pentahydrite (MgSO$_4$·5H$_2$O); r2SCAN+rVV10; n(H 1s) per atom summed over filled states 0.4; occupied H 1s band center relative to the valence band maximum -6.79 eV; n(S 3p) per atom summed over filled states 1.2; occupied S 3p band center relative to the valence band maximum -5.74 eV; n(O 2p) per atom summed over filled states 5.0; occupied O 2p band center relative to the valence band maximum -3.24 eV
Zr3Pd2Zn9 in Immm; r2SCAN; n(Zr 4d) per atom summed over filled states 3.6; centre of gravity of the occupied Zr 4d states with respect to the Fermi energy -1.83 eV; n(Pd 4d) per atom summed over filled states 9.4; centre of gravity of the occupied Pd 4d states with respect to the Fermi energy -3.46 eV; n(Zn 3d) per atom summed over filled states 9.9; centre of gravity of the occupied Zn 3d states with respect to the Fermi energy -7.44 eV
Ba$_2$Sn$_7$Zn in P$\bar{4}$m2; r2SCAN; n(Sn 5p) per atom summed over filled states 2.9; centre of gravity of the occupied Sn 5p states with respect to the Fermi energy -3.05 eV
AuFePd$_6$ in P4/mmm; r2SCAN; n(Fe 3d) per atom summed over filled states 6.3; centre of gravity of the occupied Fe 3d states with respect to the Fermi energy -3.98 eV; n(Pd 4d) per atom summed over filled states 9.3; centre of gravity of the occupied Pd 4d states with respect to the Fermi energy -2.65 eV; n(Au 5d) per atom summed over filled states 9.7; centre of gravity of the occupied Au 5d states with respect to the Fermi energy -4.12 eV
CuPdSn$_2$ in P2$_1$/m; r2SCAN; n(Pd 4d) per atom summed over filled states 9.3; centre of gravity of the occupied Pd 4d states with respect to the Fermi energy -3.63 eV; n(Cu 3d) per atom summed over filled states 9.7; centre of gravity of the occupied Cu 3d states with respect to the Fermi energy -3.20 eV; n(Sn 5s) per atom summed over filled states 1.6; centre of gravity of the occupied Sn 5s states with respect to the Fermi energy -7.08 eV
Mn$_2$P$_4$Sr in I4/mmm; r2SCAN; n(Mn 3d) per atom summed over filled states 5.9; centre of gravity of the occupied Mn 3d states with respect to the Fermi energy -2.45 eV; n(P 3p) per atom summed over filled states 3.8; centre of gravity of the occupied P 3p states with respect to the Fermi energy -4.42 eV
CeCoGe$_2$ in Cmcm; r2SCAN; n(Ce 5d) per atom summed over filled states 2.3; centre of gravity of the occupied Ce 5d states with respect to the Fermi energy -2.71 eV; n(Ce 4f) per atom summed over filled states 1.1; centre of gravity of the occupied Ce 4f states with respect to the Fermi energy -0.43 eV; n(Co 3d) per atom summed over filled states 7.9; centre of gravity of the occupied Co 3d states with respect to the Fermi energy -1.71 eV
CuNi$_4$Pd in C2/m; r2SCAN; n(Ni 3d) per atom summed over filled states 8.8; centre of gravity of the occupied Ni 3d states with respect to the Fermi energy -2.06 eV; n(Pd 4d) per atom summed over filled states 9.4; centre of gravity of the occupied Pd 4d states with respect to the Fermi energy -3.63 eV; n(Cu 3d) per atom summed over filled states 9.7; centre of gravity of the occupied Cu 3d states with respect to the Fermi energy -2.91 eV
C16H20N2O8 in P-1; r2SCAN+rVV10; n(N 2p) per atom summed over filled states 3.3; occupied N 2p band center relative to the valence band maximum -4.64 eV
Cu$_3$MnO$_{12}$Se$_4$ in P$\bar{1}$; r2SCAN+U; n(O 2p) per atom summed over filled states 4.8; occupied O 2p band center relative to the valence band maximum -4.05 eV
AlCa$_2$F$_9$Pb in P$\bar{1}$; r2SCAN+rVV10; n(Pb 6s) per atom summed over filled states 1.9; occupied Pb 6s band center relative to the valence band maximum -3.71 eV; n(Pb 6p) per atom summed over filled states 0.6; occupied Pb 6p band center relative to the valence band maximum -2.82 eV; n(Al 3p) per atom summed over filled states 0.5; occupied Al 3p band center relative to the valence band maximum -3.79 eV
rhombohedral SmFeN; r2SCAN; n(Sm 5d) per atom summed over filled states 2.3; centre of gravity of the occupied Sm 5d states with respect to the Fermi energy -2.69 eV; n(Fe 3d) per atom summed over filled states 6.7; centre of gravity of the occupied Fe 3d states with respect to the Fermi energy -2.67 eV; n(N 2p) per atom summed over filled states 4.3; centre of gravity of the occupied N 2p states with respect to the Fermi energy -5.40 eV